Formula & System & Method & Remark & Reaction threshold energy from thermochemistry at 0 K [eV] \\
\hline
gas-phase dissociative ionization e⁻ + AlCl(NMe2) → AlCl + NMe2⁺ + 2 e⁻ & - & ωB97M-V//ωB97X-D3(BJ) & not checked against measurements; unsure, as CCSD(T) disagrees; a ground state's spin is unsure; the ion is taken intact, though it has a lower isomer & 10.51 \\
gas-phase dissociative ionization e⁻ + Nb(NMe2)3 → Nb(NMe2)2⁺ + NMe2 + 2 e⁻ & - & PBE0-D3(BJ)//ωB97X-D3(BJ) & not checked against measurements & 8.86 \\
formation of the FeCl(CO)$_{4}$⁺/Cl⁻ ion pair in electron collisions with free FeCl$_{2}$(CO)$_{4}$ molecules & - & r2SCAN-D4//ωB97X-D3(BJ) & not checked against measurements; a ground state's spin is unsure & 7.16 \\
neutral loss of AsH$_{3}$ on electron ionization of gaseous InH$_{2}$(AsH$_{3}$) (products: InH$_{2}$⁺ + AsH$_{3}$ + 2 e⁻) & - & PBE0-D3(BJ)//ωB97X-D3(BJ) & not checked against measurements & 7.01 \\
gas-phase ion-pair formation e⁻ + tBu-dad → (CH3)3CNCH⁺ + (CH3)3CNCH⁻ + e⁻ & parent molecule: 1,4-di-tert-butyl-1,4-diazabutadiene & B2GP-PLYP-D3(BJ)//ωB97X-D3(BJ) & not checked against measurements & 9.10 \\
the gas-phase dissociative ionization e⁻ + Mo(Me-amd) → Mo⁺ + Me-amd + 2 e⁻ & Me-amd: N,N'-dimethylacetamidinato & ωB97M-V//ωB97X-D3(BJ) & not checked against measurements & 9.61 \\
gas-phase DEA reaction OsI3 + e⁻ → OsI2 + I⁻ & - & PBE0-D3(BJ)//ωB97X-D3(BJ) & not checked against measurements & -0.70 \\
process e⁻ + Se(NCO)$_{2}$ → Se(NCO) + NCO⁻ (dissociative attachment, gas phase) & - & r2SCAN-D4//ωB97X-D3(BJ) & not checked against measurements & -0.97 \\
reaction Fe(CO)$_{5}$(g) + e⁻ → Fe(CO)$_{4}$⁻(g) + CO⁺(g) + e⁻ & - & r2SCAN-D4//ωB97X-D3(BJ) & not checked against measurements; the double hybrid and the other functionals disagree & 13.12 \\
gas-phase dissociative ionization e⁻ + MoCl3(PMe3)2 → MoCl2(PMe3)2⁺ + Cl + 2 e⁻ & - & PBE0-D3(BJ)//ωB97X-D3(BJ) & not checked against measurements; a ground state's spin is unsure & 9.47 \\
the gas-phase dissociative electron attachment e⁻ + AlCl2(OSiMe3) → AlCl2⁻ + OSiMe3 & - & PBE0-D3(BJ)//ωB97X-D3(BJ) & not checked against measurements & 3.22 \\
the gas-phase dissociative electron attachment e⁻ + PCl2(OiPr) → PCl(OiPr) + Cl⁻ & - & r2SCAN-D4//ωB97X-D3(BJ) & not checked against measurements & -0.03 \\